Calculated properties

Compound	System	Theory	Remark	Result
gas-phase silylation Pt(CH3)2(cod) + SiH4 → Pt(SiH3)(CH3)(cod) + CH4	cod: 1,5-cyclooctadiene	PW6B95-D3(BJ)//ωB97X-D3(BJ)	not checked against measurements	enthalpy of the singlet transition state for step 1 of 2 relative to the separated reactants at 298 K 60.0 kJ/mol
Mo single atom on pristine GaS monolayer, free-standing	-	rev-vdW-DF2 on r2SCAN+rVV10 geometries	the same calculation in r2SCAN+rVV10 missed its lab check	binding energy at the most stable site, relative to the free atom (positive = bound) 3.26 eV
gas-phase reaction Si(CH3)3(OCH3) + Si(NH2)4 → Si(CH3)3(NHSi(NH2)3) + CH3OH	second reactant: a molecular model of an amino group; surface modeled: silicon nitride	ωB97M-V//ωB97X-D3(BJ)	not checked against measurements	enthalpy change of the reaction at 298 K 36.3 kJ/mol; Gibbs free energy of reaction at 100 °C and 1 bar 37.4 kJ/mol; Gibbs free energy of reaction at 200 °C and 1 bar 38.0 kJ/mol; Gibbs free energy of reaction at 300 °C and 1 bar 38.8 kJ/mol; Gibbs free energy of reaction at 400 °C and 1 bar 39.6 kJ/mol
InGaZnO4 in the amorphous phase	In atom (with a share of the trapped electrons; neighbours O at 2.09, 2.13 and 2.17 Å; nearest metal Ga at 2.73 Å; 1.41 Å from the defect) at an O vacancy (charge 0; the missing O was bonded to 2 In and 1 Ga; nearest metals In at 1.4 Å, Ga at 1.7 Å, In at 2.2 Å, Ga at 3.7 Å and Ga at 3.7 Å)	HSE06 ΔSCF on r2SCAN geometries	not checked against measurements; a learned potential made the glass	In 3d binding energy relative to the average for indium in the defect-free film -0.27 eV
gaseous Ru(CO)3(PMe3)	name: tricarbonyl(trimethylphosphine)ruthenium	ωB97M-V without VV10//ωB97X-D3(BJ)	-	net dipole moment 5.46 D
parallel-stacked bilayer MoS2 in AbA BcB registry	in-plane lattice strained -4% along both axes, site letters run upward, cations lowercase and anions uppercase	rev-vdW-DF2 with spin-orbit coupling	not checked against measurements	valence-band splitting Δv(K) between the two highest bands 51 meV; ⟨φ⟩_top − ⟨φ⟩_bottom (layer averages of the electrostatic potential at the atoms) -44.6 mV
MnP-type NiSi(010)–S–MnP-type NiSi(010) junction with 7 S atoms per nm²	sequence from the lowest layer up, close-packed atomic rows parallel to each other	DFT-PBEsol	the same calculation in r2SCAN missed its lab check; an idealized interface	work of separation W_sep at the weakest plane 0.92 J/m²
H-covered Si(001)-2×1	neutral P atom on Si's site, 2.36 nm² cell	HSE06-D3(BJ)//r2SCAN+rVV10	r2SCAN+rVV10 missed its lab check; its electronic state is in doubt	E_seg, 9th → 6th layer (negative if favorable) 0.01 eV; segregation energy from the ninth atomic layer to the top atomic layer, with that site's H gone to the gas as ½ H2 (negative if favourable) -0.79 eV
short-circuited metal-insulator-metal stack of hexagonal wurtzite AlN(0001) with NbO2-terminated SrNbO3(001) on both sides	8 cation layers thick, cubic perovskite SrNbO3 strained to match the film, single domain with abrupt interfaces	RPBE on r2SCAN+rVV10 geometries	the same calculation in r2SCAN+rVV10 missed its lab check; the electrode is strained by up to 5.7%; an electrode reconstructed; includes any change in the interface's bonding	electron barrier change ΔΦn upon polarization switching (away from the electrode minus toward it) 0.36 eV
Mo_i in amorphous Nb2O5	+6 charge state, average over supercells	HSE06 on r2SCAN geometries	not checked against measurements; a learned potential made the glass; a saddle is unconfirmed; a lower path may be missing	Em (10 Å, from lowest-energy site) 4.59 eV
B–O pair (neutral atoms, isolated)	sign convention: + for a positive O end, state: lowest found	scalar-relativistic r2SCAN	-	dipole moment at R = 0.05 Å 0.03 D; dipole moment at R = 0.07 Å 0.29 D; dipole moment at R = 0.1 Å 1.69 D; dipole moment at R = 0.125 Å 1.41 D; dipole moment at R = 0.15 Å 0.41 D; dipole moment at R = 0.2 Å -0.76 D
HfO2/SiO2 on Si(001) (model 2)	O atom (bonded to 3 Hf at 2.05 to 2.26 Å; 4.9 Å into the amorphous HfO2 from the SiO2/HfO2 interface nearest the channel's lower face) in a stack	hybrid DFT (HSE06)	one small model of the interface	ground-state IAO charge of O -0.79 e
a free-standing (001) film of 7 cation layers cut from polar orthorhombic (Pca21) HfO2	polar axis c, bare, faces named by its polarization as cut	HSE06 on r2SCAN+rVV10 geometries	not checked against measurements	energy of the parent bulk crystal relative to the bulk monoclinic (P21/c) phase 72.4 meV per cation
PdH + H⁻ channel of DEA to gaseous PdH2	-	ωB97M-V//ωB97X-D3(BJ)	not checked against measurements; a species has a lower, rearranged form	thermodynamic threshold energy at 0 K 0.32 eV
the reaction CH3C(CH2)N* → CH3CN* + CH2* on Si-terminated CoSi2(111)	-	rev-vdW-DF2	-	breaking C–C bond length in the transition state 2.05 angstrom; ν_imag of the transition state (magnitude, slab frozen) 323 1/cm; net adsorbate charge at the transition state from Bader analysis -1.75 e; zero-point vibrational energy correction to the forward reaction barrier -0.10 eV
methylated amorphous SiO2 as a model for SiOCH, with 2.8 Si–CH3 nm⁻² and 1.4 OH nm⁻²	reaction O-[C4H12NSi]* + HfCl4 → O-HfCl3* + [C4H12NSi]Cl at a full inhibitor layer of bis(dimethylamino)dimethylsilane (bound by SiMe2(NMe2)2 + H* → SiC4H12N* + C2H7N; 0.7 per nm²), at a gas pressure of 10 Pa, in a 1.45 nm² simulation cell	transition-state theory on r2SCAN+rVV10	not checked against measurements; one patch of a glass that a learned potential made; the slab may have a lower form; with estimated vibrations	log10 of the net rate per site in s⁻¹ at 150 °C, ignoring competing reactions -15.9; log10 of the net rate per site in s⁻¹ at 250 °C, ignoring competing reactions -12.8; log10 of the net rate per site in s⁻¹ at 350 °C, ignoring competing reactions -10.7